First-principles data

Σ51 (551)[1-10] symmetric tilt grain boundary in diamond-cubic Ge by HSE06 (remark: from thin grains and few k-points, so it can be tenths of an eV off) → calculated energy gap Eg 0.42 eV, highest occupied level minus bulk valence band maximum -0.06 eV, lowest empty level relative to the bottom of the bulk conduction band -0.35 eV